DFT results

VPtS2Se2 (C2/m, monoclinic), freestanding sheet, 1 layer
functional: rVV10
work function Φ: 5.56 eV

MgRh4Zn2Ge (P4/mmm), neutral Zn-on-Rh antisite, 32-atom cell, from the pure elements
functional: HSE06
remark: doubtful: it includes the strain energy of another functional's geometry
formation energy: 0.99 eV

Ag4Au4Ga2Sb (C2/m, monoclinic)
functional: WC
remark: doubtful: the k-mesh, or the interpolation on it, may be too coarse
near-Fermi-level density of states (DOS, window half-width ≈ 0.4 eV): 0.296 states/eV per atom

Ga3Al2BAs6 (P3m1, trigonal), Ge at the Al position (site 1 of 2), 1 in 6
functional: M06-SX
calculated largest energy gap near the Fermi level: 0.761 eV
calculated ε(lowest unoccupied) − ε(highest occupied): 0.000 eV

CdSb2 (P-3m1, trigonal)
functional: OFR2
near-Fermi-level density of states (DOS, window half-width ≈ 0.2 eV): 0.423 states/eV per atom

Lu3Ru2Ge3 (Cmcm)
functional: r²SCAN
near-Fermi-level density of states (DOS, window half-width ≈ 0.4 eV): 0.404 states/eV per atom

2H-BaNiO3 (P63/mmc), Mg substituting for Ni, 1 in 6
functional: HSE06
calculated largest energy gap near the Fermi level: 2.291 eV
calculated ε(lowest unoccupied) − ε(highest occupied): 0.446 eV
net spin magnetization integrated over the cell: 2 μ_B
highest spin moment of any atom: 0.257 μ_B

RhAg7 (Fm-3m, cubic)
functional: optB88-vdW
near-Fermi-level density of states (DOS, window half-width ≈ 0.4 eV): 0.460 states/eV per atom

LuB2C(100) slab (Pbam, orthorhombic), 13.3 Å film
functional: SG4
work function Φ: 3.26 eV

NbAu2Zn3 (P4/mmm, tetragonal)
functional: PBEsol
K0: 150 GPa

Ir5Rh4(100) slab (I4/mmm, tetragonal), 4.0 Å film
functional: r²SCAN
specific surface energy: 2.75 J m⁻²

Ba2Pd3AuSn4 (P-4m2, tetragonal)
functional: r2SCAN+D3(BJ)
near-Fermi-level density of states (DOS, window half-width ≈ 0.4 eV): 0.496 states/eV per atom